Computed values

crystal & case & method & remark & result \\
\hline
gaseous Zr(SH)4 & name: tetrakis(sulfanyl)zirconium & PBE0-D3(BJ)//ωB97X-D3(BJ) & not checked against measurements & vertical ionization energy 9.47 eV; IP_ad 8.89 eV; EA_vert 1.07 eV; adiabatic electron affinity (EA_a) 1.63 eV; VDE (anion) 1.95 eV \\
otherwise H-passivated Si(001)-2×1 surface & reaction SiH3* + H* → SiH2* + H2(g) (elimination from an adsorbed fragment; the group's H leaves with the other site's H) at the two atoms of one dimer (Ge-SiH3 and Ge-H), 2.36 nm² cell & rev-vdW-DF2//r²SCAN+rVV10 & not checked against measurements; a spin crossing wasn't calculated & energy barrier 2.22 eV; Ea,overall incl. desorption (largest energy increase from any state to a later one) 2.26 eV \\
V_N near the interfaces of Si3N4 on polar-terminated GaN & 5.3 Å into the amorphous Si3N4 from interface 2, the N face, (000-1), of GaN against Si3N4, total charge +2, reaction: H in the N vacancy → the vacancy + H on a nearby anion & r²SCAN + harmonic transition-state theory & one path at one site in one model; a route with other bond changes is lower; only H's modes are counted; no tunnelling; not checked against measurements & ratio of forward rate constants for H and D, kf(H)/kf(D), at 125 °C 1.7; ratio of forward rate constants for H and D, kf(H)/kf(D), at 400 °C 1.5; reverse H/D kinetic isotope effect at 125 °C 4.0; reverse H/D kinetic isotope effect at 400 °C 2.4 \\
an isolated pair of neutral P and Pd atoms & lowest electronic state found, head-on collision, by centre-of-mass energy & scalar-relativistic PBE0 & not checked against measurements & minimum internuclear distance at a collision energy of 1 eV 1.675 angstrom; minimum internuclear distance at a collision energy of 3 eV 1.596 angstrom; minimum internuclear distance at a collision energy of 10 eV 1.436 angstrom; minimum internuclear distance at a collision energy of 30 eV 1.237 angstrom; minimum internuclear distance at a collision energy of 100 eV 0.999 angstrom; minimum internuclear distance at a collision energy of 300 eV 0.782 angstrom \\